Task: estimate the HSE06 result for a neutral potassium interstitial in RbKMgH4 (I4mm) (63-atom simulation cell).
Answer: theoretical HOMO-LUMO gap 0.000 eV

Task: estimate the r²SCAN result for the (010) surface of YSc2Hf3N6 (C2/m) (9.6 Å film).
Answer: mean nearest-neighbour (NN) spacing 2.172 Å, film thickness t from the outermost nuclear positions 7.946 Å and shortest interatomic contact 2.102 Å

Q: What does PBEsol give for ordered MnAl2.5Ga0.5 (Cmmm)?
A: The enthalpy of mixing ΔH_mix from the I4/mmm end members MnAl3 and MnGa3 is -9.672 meV/atom, the VRH Poisson's ratio is 0.240, the polycrystalline longitudinal elastic wave velocity vl is 6.944 km/s, the speed of sound (shear waves, polycrystal) is 4.062 km/s and the Debye characteristic temperature from elastic data is 559.9 K.

Task: estimate the HSEsol result for the (100) surface of TiNb7 (I4/mmm) (6.9 Å film).
Answer: workfunction 4.9 eV

Q: What does HSE06 give for BaCoTe2O8 (C2/m)?
A: The cell volume per atom is 17 Å³ per atom.

Q: What does PBEsol give for a (001)-oriented surface of RuNiAl (Cmcm) (d_slab = 3.8 Å)?
A: The workfunction is 4.7 eV.

Q: What does HSE06 give for a (100)-oriented surface of Au4In2SnSb (I4/mmm) (d_slab = 8.4 Å)?
A: The theoretical bandgap is 0.0 eV.

Task: estimate the r2SCAN+SOC result for Ti2MoAu (P4/mmm).
Answer: E_f -0.4 eV/atom

Q: What does AM05 give for ordered Ba0.5Ca0.5 (R-3m)?
A: The average DOS within approximately ±0.4 eV of the Fermi level is 1.317 states/eV per atom.

Q: What does SevenNet-l3i5 (machine-learned potential) give for the (100) surface of Pd8AuZn2 (C2/m) (13.1 Å film)?
A: The surface energy per unit area is 1.4 J/m².

Task: estimate the optB88-vdW result for a neutral Ti vacancy in a sheet of TiSnS3Se (36-atom cell, from the pure elements) (remark: doubtful: it includes the strain energy of another functional's geometry).
Answer: formation energy E_f 4.5 eV

Q: What does PBEsol give for Co3CSn (R-3m)?
A: The magnetic moment is 0.3 μB per atom.

Q: What does AM05 give for Mg2La3Pt2AuIn (Amm2)?
A: The theoretical bandgap is 0.0 eV.

Task: estimate the r²SCAN result for a neutral P vacancy (site 6 of 6) in TaWMoP3 (Pmm2) (48-atom cell, from the pure elements).
Answer: formation energy E_f 3.7 eV

Q: What does PBEsol+DMFT give for a (001) film of Ti2Co7 (about 12 Å thick)?
A: The largest local d moment surviving at long times in the paramagnet is 0.777 μ_B, the largest instantaneous d-shell moment m_inst is 1.636 μ_B and the mass enhancement factor is 1.922.

Task: estimate the r²SCAN result for LaPdAuIn (R3m).
Answer: unit-cell parameter a 4.752 Å and c lattice constant 14.22 Å

Q: What does PBEsol give for a zinc atom occupying a copper lattice site in HfCuAl5 (P4/mmm) (substitution level 1/4)?
A: The substitution energy E_sub is 1.1 eV.

Task: estimate the optB88-vdW result for a (100)-oriented surface of CoPdP (P4/nmm) (d_slab = 3.6 Å) (remark: doubtful).
Answer: average DOS within approximately ±0.2 eV of the Fermi level 0.694 states/eV per atom

Q: What does optB88-vdW give for InGa2 (Fd-3m) (remark: doubtful)?
A: The average DOS within approximately ±0.4 eV of the Fermi level is 0.469 states/eV per atom.

Task: estimate the HSE06 result for a cadmium atom occupying an indium lattice site in Mg8Ag2In (Imm2) (substitution level 1/4).
Answer: average DOS within approximately ±0.4 eV of the Fermi level 0.275 states/eV per atom

Task: estimate the PBEsol+DMFT result for a 2D sheet of Ni2SnTe2 (P63/mmc) (2 ML).
Answer: largest local d moment surviving at long times in the paramagnet 0.075 μ_B, largest instantaneous d-shell moment m_inst 0.982 μ_B and mass enhancement factor 1.184

Task: estimate the r2SCAN+SOC result for the (100) surface of SrLa7 (Immm) (9.2 Å film).
Answer: average DOS within approximately ±0.2 eV of the Fermi level 1.551 states/eV per atom

Task: estimate the PBEsol result for the (010) surface of FeCo6Ga5 (Cmmm) (12.1 Å film).
Answer: surface energy per unit area 1.6 J/m²

Task: estimate the PET-OMAD-S (machine-learned potential) result for a neutral Rh-on-Mg antisite (site 2 of 2) in SrMg2Rh (R3m) (32-atom cell, from the pure elements).
Answer: formation energy E_f 0.3 eV

Q: What does MACE-MPA-0+D3(BJ) (machine-learned potential) give for CsLiSnCl6 (P312)?
A: The cell volume per atom is 32 Å³ per atom.

Q: What does HSE06 give for the (100) surface of Ba2HfS2Se2 (I4/mmm) (4.9 Å film)?
A: The EA is 2.6 eV.

Q: What does HLE16 give for a (010)-oriented surface of MgHg2Te3 (Imm2) (d_slab = 20.6 Å)?
A: The EA is 5.6 eV.

Q: What does r²SCAN give for CaPdPtGe2 (I-4m2)?
A: The cell volume per atom is 19 Å³ per atom.

Q: What does optPBE-vdW give for a neutral missing platinum atom in PtPd (P-6m2) (36-atom simulation cell)?
A: The average DOS within approximately ±0.4 eV of the Fermi level is 1.711 states/eV per atom.

Task: estimate the PBEsol result for a (100)-oriented surface of EuPtGe3 (I4mm) (d_slab = 4.4 Å).
Answer: average DOS within approximately ±0.2 eV of the Fermi level 1.104 states/eV per atom, spin polarization near EF 41.08 % and largest single-site spin moment (m_max) 6.763 μ_B

Task: estimate the r2SCAN+D3(BJ) result for a phosphorus atom occupying a magnesium lattice site in CaTi2O4-type MgAl2O4 (P doping level: 25%).
Answer: M_tot per cell 1 μ_B and largest single-site spin moment (m_max) 0.429 μ_B

Q: What does r²SCAN give for a neutral missing arsenic atom in NaScAs2O7 (C2) (33-atom simulation cell, with respect to the elemental phases)?
A: The formation energy E_f is 9.3 eV.